- TaV (Pm-3m), 1 + 1 superlattice: r2SCAN+SOC cell volume per atom 15.7 A^3/atom